Computed values

rhombohedral tantalum niobium carbide Ta2Nb2C3 [R3m], neutral vacancy on the Ta sublattice (3-fold site), simulation box of 28 atoms by BLYP -> mean density of states in a window of roughly ±0.4 eV centred on EF 0.476 states/eV per atom
monoclinic magnesium manganese boride Mg2MnB6 [C2/m], neutral vacancy on the Mg sublattice, simulation box of 27 atoms by PBEsol -> mean density of states in a window of roughly ±0.4 eV centred on EF 0.351 states/eV per atom, spin polarization P close to the Fermi level 7.59 %, largest single-site spin moment (m_max) 2.262 μB
trigonal PtSeTe [P3m1] by PBE (remark: doubtful) -> mean density of states in a window of roughly ±0.4 eV centred on EF 0.325 states/eV per atom
orthorhombic Ag-Au-In compound Ag2AuIn [F222] by LDA -> mean density of states in a window of roughly ±0.4 eV centred on EF 0.290 states/eV per atom
anti-Th3P4-type Bi3La4, Y dopant on a La site, 1 out of 16 by PBE -> mean density of states in a window of roughly ±0.4 eV centred on EF 1.022 states/eV per atom
cubic La-Ag compound LaAg2 [Fd-3m] by vdW-DF-C09 -> mean density of states in a window of roughly ±0.4 eV centred on EF 0.992 states/eV per atom
trigonal tungsten molybdenum nitride WMoN2 [P3m1] by WC -> mean density of states in a window of roughly ±0.4 eV centred on EF 0.387 states/eV per atom
B2 AlRu [Pm-3m], Nb dopant on an Al site, Nb doping level: 25% by rSCAN -> mean density of states in a window of roughly ±0.4 eV centred on EF 0.501 states/eV per atom
cubic Laves phase Al2Y, Ge dopant on an Al site, 1 out of 16 by revTPSS -> mean density of states in a window of roughly ±0.4 eV centred on EF 0.468 states/eV per atom
hexagonal tantalum molybdenum selenide TaMoSe4 [P-6m2], W dopant on a Mo site, -0.75% biaxial strain in the (0001) plane, 1/4 doping by LDA -> mean density of states in a window of roughly ±0.4 eV centred on EF 0.374 states/eV per atom
trigonal titanium platinum selenide TiPtSe4 [P-3m1] by r2SCAN+rVV10 -> mean density of states in a window of roughly ±0.4 eV centred on EF 0.260 states/eV per atom
tetragonal tantalum arsenide Ta5As4 [I4/m], neutral vacancy on the Ta sublattice (13-fold site), simulation box of 27 atoms by PBEsol -> mean density of states in a window of roughly ±0.4 eV centred on EF 0.460 states/eV per atom
zinc blende GeSn, Bi dopant on a Sn site, 1 out of 16 by AM05 -> mean density of states in a window of roughly ±0.4 eV centred on EF 0.124 states/eV per atom
cubic Pt [Fm-3m] by PBE -> mean density of states in a window of roughly ±0.4 eV centred on EF 1.486 states/eV per atom
Ba2BiSbS6 [C2/m] by vdW-DF-cx -> mean density of states in a window of roughly ±0.4 eV centred on EF 0.290 states/eV per atom
trigonal CSi3Sn2 [P3m1], neutral interstitial Si, simulation box of 24 atoms by LDA -> mean density of states in a window of roughly ±0.4 eV centred on EF 0.241 states/eV per atom
orthorhombic molybdenum sulfide MoS3 [Imma] by PBEsol -> mean density of states in a window of roughly ±0.4 eV centred on EF 0.617 states/eV per atom
rhombohedral AlAs3Ga5Sb3 [R3], Pb dopant on a Ga site (site 3 of 3), 1 out of 10 by MS2 (remark: doubtful) -> mean density of states in a window of roughly ±0.4 eV centred on EF 0.154 states/eV per atom
Fe2CoNi2 [I4/mmm], Ga substituting for Ni, 1 in 10 by PBEsol -> mean density of states in a window of roughly ±0.4 eV centred on EF 1.107 states/eV per atom, spin polarization P close to the Fermi level -23.25 %, total spin magnetic moment of the cell 35.88 μB, largest single-site spin moment (m_max) 2.443 μB
monoclinic hafnium zirconium titanium selenide HfZrTi2Se8 [P2/m] by LDA -> mean density of states in a window of roughly ±0.4 eV centred on EF 0.255 states/eV per atom
Sc3CuAu2Si3 [Amm2] by r²SCAN -> mean density of states in a window of roughly ±0.4 eV centred on EF 0.218 states/eV per atom
tetragonal Pt-Tl compound PtTl2 [I4/mcm] by PBE -> mean density of states in a window of roughly ±0.4 eV centred on EF 0.435 states/eV per atom
orthorhombic molybdenum boride MoB4 [Immm] by PBE -> mean density of states in a window of roughly ±0.4 eV centred on EF 0.106 states/eV per atom
orthorhombic C6NbTa2Ti2V [Amm2], neutral vacancy on the C sublattice (site 2 of 6), simulation box of 24 atoms by r²SCAN -> mean density of states in a window of roughly ±0.4 eV centred on EF 0.352 states/eV per atom